Computed values

## AgCuSe in Cm
r2SCAN results
electron effective mass along b: 0.25 m_e
me* at 12° from the ab-plane normal: 0.26 m_e
electron effective mass at 12° from the a axis: 0.41 m_e

## CsK3Cd2Sn2 in Pm
r²SCAN shifted to the HSE06 gap results
calculated offset of the absorption onset above the band gap: 0.33 eV
energy at which direct absorption first reaches 10 per micrometre: 1.58 eV
coefficient of direct absorption for 589 nm light: 45 per μm
ideal solar cell efficiency for a 0.5 μm thick absorber with direct absorption only: 9.2 %

## La3Y5O12 in P1
r²SCAN shifted to the HSE06 gap results
energy at which direct absorption first reaches 1 per micrometre: 5.25 eV
calculated offset of the absorption onset above the band gap: 0.21 eV
energy at which direct absorption first reaches 10 per micrometre: 6.03 eV
coefficient of direct absorption for 589 nm light: 0.00 per μm
ideal solar cell efficiency for a 0.5 μm thick absorber with direct absorption only: 0.0 %

## Ba2Pd6GaBi in C2/m
r2SCAN results
magnitude of CQ(Ga): 55.2 MHz
highest NQR transition frequency for Ga: 27.6 MHz
main component Vzz of the EFG tensor at Bi: 7.81 ×10²¹ V/m²
EFG asymmetry parameter η at the Bi site: 0.56
magnitude of CQ(Bi): 79.7 MHz
highest NQR transition frequency for Bi: 12.9 MHz